Calculated properties

- LaAgIn5 (P4/mmm): DFT-r2SCAN r2SCAN resistivity of a square wire of width 8 nm at room temperature 38.0 micro-ohm cm
- tetragonal AgCuHgGeTe4 (No. 82), (102) facet: DFT-r2SCAN surface energy γ 0.3 J/m2
- tetragonal Sn4S5 (No. 87): r²SCAN+rVV10 formation enthalpy -0.4 eV atom⁻¹
- monoclinic NiVO4 (No. 15), temperature: 300: Boltzmann equation in r²SCAN+U r2SCAN+U average phonon linewidth-to-frequency ratio at room temperature 1.4 %, relative contribution of phonon coherences to the lattice thermal conductivity at room temperature (BTE, r2SCAN+U) 3.00 %
- tetragonal Cu2MgSnTe4 (No. 121), (101) facet: r²SCAN+rVV10 surface energy γ 0.5 J/m2
- Ca2LaCu6 (P6/mmm): DFT-r2SCAN bulk modulus B_0 63 GPa
- LaTi4Se8 (C2): DFT-r2SCAN largest local moment 0.69 μ_B, spontaneous magnetization 0.00 T, ferromagnetic stabilization energy relative to the lowest competing magnetic order -9 meV per magnetic atom
- monoclinic Mg2GaPN4 (No. 7): r²SCAN+rVV10 ρ_calc 3.89 g/cm^3, energy above the convex hull of competing phases -3 meV atom⁻¹, cohesive energy (E_coh) 4.74 eV atom⁻¹